Calculated properties

We ran r2SCAN+rVV10//rev-vdW-DF2 on the reaction Ru(acac)2(CO)2* → Ru(acac)(CO)2* + acac* on Al-terminated RuAl(100) (acac: acetylacetonate) (remark: this method puts whole depositions too far uphill) and found that its reaction energy at infinite separation of the adsorbed species is -1.98 eV.
When an In atom (neighbours O at 2.07, 2.09, 2.14, 2.14 and 2.23 Å; nearest metal Ga at 3.11 Å; 4.77 Å from the defect) at an O vacancy (charge +1; the missing O was bonded to 1 In, 1 Ga and 2 Zn; nearest metals Ga at 1.9 Å, Zn at 2.2 Å, Zn at 2.2 Å, In at 2.4 Å and In at 3.5 Å) in amorphous indium gallium zinc oxide with an atomic ratio of In:Ga:Zn = 3:2:1 is calculated with r²SCAN (remark: a learned potential made the glass; it may ionize in a larger cell; this form is never the stable one in HSE06), the Ns↑ − Ns↓ in the atom's PAW sphere is 0.003 electrons, the p component of the local spin magnetization in the PAW sphere is 0.003 electrons and the d spin density integrated over the atom's PAW sphere is 0.002 electrons.
When a surface O atom (bonded to 3 Al; accepting an H bond from O; 2.9 Å below the adsorbate-free surface's top heavy atom) beside intact adsorbed TiI4 on amorphous Al2O3 with a surface OH density of 7.2 nm⁻² (0.90 nm⁻² coverage) is calculated with r2SCAN+rVV10 (remark: one small patch, and a learned potential made the glass; the surface is metastable, as it has a lower form; partly dissociated, with a bond stretched by over 18%; a bond of the surface opens), the shortest O–Al bond length is 1.80 Å, the distance from O to its farthest bonded Al neighbor is 1.92 Å and the H-bond distance as acceptor, measured to the H on the donor O is 1.65 Å.
When gaseous Ta(NH2)5⁻ (doublet, anion of: pentaamidotantalum) is calculated with ωB97X-D3(BJ), the shortest centre–ligand Ta–N bond distance is 2.051 Å, the largest Ta–N separation between centre and ligand is 2.096 Å, the smallest ∠(N–Ta–N) is 88 degrees and the widest angle at tantalum between two Ta–N bonds is 171 degrees.
We ran LDA on a MgO/BeO superlattice (rock salt, (110) orientation) (7 and 1 cation planes in turn, stress-free, space group Pm, pseudocubic axes a ≤ b) (remark: the same calculation in PBEsol on the r2SCAN+rVV10 structure missed its lab check) and found that its electronic contribution to the permittivity along a is 3.11, its high-frequency relative permittivity ε∞ in the b direction is 3.11 and its electronic (ion-clamped) permittivity along c is 3.11.
When the reaction Si2H6(g) → Si2H5* + H* (dissociative adsorption) at the two atoms of one dimer (bare Si and bare Si) on adsorbate-free Si(001)-(2×1) (2.36 nm² surface cell) is calculated with RPBE//r2SCAN+rVV10 (remark: not checked against measurements), the pre-reaction adsorption energy, negative when bound is 0.14 eV and the reaction energy ΔE, separated reactants → product is -1.59 eV.
We ran HSE06-D3//r2SCAN+rVV10 on bare m-ZrO2(-111) with adsorbed BCl3 (associative (non-dissociative) adsorption at 0.75 nm⁻²) (remark: not checked against measurements) and found that its binding energy to the surface (negative if bound) is -3.08 eV.
We ran HSE06 on r2SCAN geometries on a Ga atom (bonded to 5 O at 1.85 to 2.14 Å) in amorphous InGaZnO4 of low density (5.53 g/cm³) (defect-free, quenched sample 3) (remark: such values missed their lab check; a learned potential made the glass) and found that its ⁷¹Ga NMR quadrupolar coupling parameter C_Q is 11.0 MHz.
When gaseous ZrF(OH)3⁺ (doublet, cation of: fluorotrihydroxozirconium) is calculated with ωB97X-D3(BJ), the zero-point energy is 1.090 eV, the smallest harmonic wavenumber is 99 cm⁻¹ and the maximum harmonic vibrational wavenumber is 3910 cm⁻¹.
When the P21/c monoclinic phase of HfO2 with Y dopants on 6.25% of cation sites and Nb co-dopants on 6.25% (stress-free, Hf28Y2Nb2O64 SQS supercell, one configuration) is calculated with r²SCAN, the mean static relative permittivity at constant strain is 18.7, the lowest principal low-frequency permittivity at constant strain, electronic plus ionic is 15.2, the intermediate principal static dielectric constant (strain-clamped) is 19.6 and the maximum principal static dielectric constant, strain-clamped is 21.4.
We ran DD-PBE0 on amorphous indium zinc oxide (In:Zn = 1:1 in atomic ratio) with interstitial oxygen (at a site where it rests at charge 0 as a peroxide ion, with O bonded to Zn at 1.98 Å, Zn at 2.10 Å, In at 2.62 Å, and O bonded to Zn at 2.03 Å, In at 2.11 Å) (remark: a learned potential made the glass; not checked against measurements, and a related check on crystals missed; one site in one model) and found that its (0/-2) thermodynamic transition level below the conduction band edge is 0.78 eV and its (0/-2) thermodynamic transition level above the valence band edge is 1.75 eV.
We ran transition-state theory on ωB97M-V on the gas-phase reaction WBr6 + H2 → WHBr5 + HBr (remark: not checked against measurements) and found that its base-10 logarithm of the per-molecule reaction rate in s⁻¹ at 200 °C and p(co-reactant) = 100 Pa is -5.3, its base-10 logarithm of the per-molecule reaction rate in s⁻¹ at 300 °C and p(co-reactant) = 100 Pa is -3.6 and its base-10 logarithm of the per-molecule reaction rate in s⁻¹ at 400 °C and p(co-reactant) = 100 Pa is -2.4.
When the reaction [CH2O3S]H* + RuO4 → [CH2O3S]ORuO2(OH)* at a full inhibitor layer of methanesulfonic acid (bound by MeSO3H + NH2* → CH3SO3* + NH3; 3.4 per nm²) on amorphous Si3N4 with 4.3 NH2 and 4.3 NH per 100 Å² of surface (1.16 nm² supercell) is calculated with r2SCAN+rVV10 (remark: an unconfirmed saddle; one patch of a glass that a learned potential made; the slab has a lower form), the r‡(H–O) for the reacting atoms is 1.11 Å, the r‡(C–O) for the reacting atoms is 2.13 Å and the r‡(C–H) for the reacting atoms is 1.50 Å.
We ran CCSD(T)//PBE0-D3(BJ) on the gas-phase reaction Ni(allyl)(hfac) → Ni(hfac) + allyl (hfac: hexafluoroacetylacetonato) (remark: not checked against measurements; the program warned about an electronic state) and found that its DH_298 (bond dissociation enthalpy) is 297.6 kJ mol⁻¹.
When single Mo atom on freestanding 1T-SnS2 monolayer with one S vacancy in the top S layer (relaxed adsorption geometry, approach from above) is calculated with r2SCAN+rVV10, the net spin moment is 2 μB.
When gaseous MnCpF (name: (cyclopentadienyl)fluoromanganese) is calculated with ωB97M-V//ωB97X-D3(BJ) (remark: a ground state's spin is unsure; the ion may have a lower form), the Mn 4s AO contribution to the excess-electron MO (optimized anion) is 65 %, the F 2p AO contribution to the excess-electron MO (optimized anion) is 5 %, the share of the attached electron's orbital in the relaxed anion not accounted for by the isolated atoms' occupied shells is 22 % and the RMS radius of the excess-electron orbital in the relaxed anion is 2.2 Å.